Si, (1 1 1) slab, d_slab = 12.6 Å, hydrogen termination by PBEsol -> surface energy referenced to the bulk and molecular H2 0.135 J/m^2
R8 Ge, (10-10) slab, d_slab = 6.4 Å, hydrogen termination by PBEsol -> surface energy referenced to the bulk and molecular H2 0.407 J/m^2
2H-SiC [P63mc], (10-10) slab, d_slab = 13.4 Å, hydrogen termination by PET-OMAD-S (machine-learned potential) -> surface energy referenced to the bulk and molecular H2 -0.030 J/m^2
bct C [I4/mmm], (1 0 1) slab, d_slab = 4.3 Å, hydrogen termination by r2SCAN+D4 (remark: doubtful: it includes the strain energy of another functional's geometry) -> surface energy referenced to the bulk and molecular H2 -0.477 J/m^2
SnGe [R-3m], (0001) surface, 14.4 Å film, hydrogen-capped by LDA -> surface energy referenced to the bulk and molecular H2 0.301 J/m^2
SnGeSi [Imm2], (1 0 0) slab, d_slab = 4.1 Å, hydrogen termination by MACE-MPA-0 (machine-learned potential) -> surface energy referenced to the bulk and molecular H2 0.153 J/m^2
SnSi2 [I-4m2], (1 0 0) slab, d_slab = 8.2 Å, hydrogen termination by PET-OMAD-S (machine-learned potential) -> surface energy referenced to the bulk and molecular H2 0.212 J/m^2
ordered Sn0.25Si0.75 [P3m1], (11-20) slab, d_slab = 4.1 Å, hydrogen termination by PBE (remark: doubtful: the reference from which the result counts may be unsound) -> surface energy referenced to the bulk and molecular H2 0.129 J/m^2
α-Sn [Fd-3m], (110) surface, 14.1 Å film, hydrogen-capped by LDA (remark: doubtful: it includes the strain energy of another functional's geometry) -> surface energy referenced to the bulk and molecular H2 0.416 J/m^2
ordered Si0.5Sn0.5 [P3m1], (11-20) slab, d_slab = 4.3 Å, hydrogen termination by SevenNet-0 (machine-learned potential) -> surface energy referenced to the bulk and molecular H2 0.118 J/m^2
Ge3Si [P63mc], (10-10) surface, 6.9 Å film, hydrogen-capped by PET-OMAD-S (machine-learned potential) -> surface energy referenced to the bulk and molecular H2 0.238 J/m^2
ordered Sn0.25Ge0.75 [P3m1], (11-20) slab, d_slab = 6.3 Å, hydrogen termination by LDA -> surface energy referenced to the bulk and molecular H2 0.188 J/m^2